Simulation summary

At the GGA-PBEsol level, Li₃Hg₂In₃Se₈ (P4̄, No. 81) shows an elastic constant C44 of 20.13 GPa, a Poisson's ratio (Hill average) of 0.340, a longitudinal speed of sound in a polycrystal of 3.152 km/s, a transverse speed of sound in a polycrystal of 1.552 km/s and an elastic Debye temperature of 173.9 K.
At the HSE06 hybrid DFT level, Si-site Re (Re_Si) in beta-cristobalite silica (I4̄2d, No. 122) (1-in-16 replacement) shows a computed widest gap near the Fermi level of 3.286 eV, a computed gap between filled and empty levels of 2.759 eV and a net spin moment of the cell of 1 μB. Measurements on undoped SiO2 (phase not stated) find a band gap of 8.8 eV (approximate value).
At the r²SCAN+SOC level, Ba₂ZnSi₂SO₆ (P1, No. 1) (intermediate defect pair) shows an interaction energy of the pair (negative for attraction) of -0.068 eV.
At the SevenNet-0 (machine-learned potential) level, a neutral N vacancy (site 3 of 3) in In3AlN3As (P3m1) (32-atom cell, from the pure elements) shows a formation energy of 1.23 eV.
At the GGA-PBEsol level, a neutral vacant B site (Va_B) in Al₂GaB₃N₆ (P31m, No. 157) (36-atom supercell, referenced to the pure elements) (remark: doubtful) shows a formation energy of 6.52 eV.
According to GGA-PBEsol, Mn-site Sn (Sn_Mn) in MnNiF₆ (R3̄, No. 148) (1-in-4 replacement) has a net spin moment of the cell of 17 μB and a largest spin moment on one atom of 2.597 μB.
According to BLYP, a (010) slab of Ag₂PdF₄ (roughly 9 angstroms thick, using the ordered phase's crystallographic axes) has an ionization potential of 5.52 eV.
According to OFR2, TaSn₂S₄Se₂ (C2/m, No. 12) has a density of states within about 0.2 eV of the Fermi level of 0.214 states/eV per atom.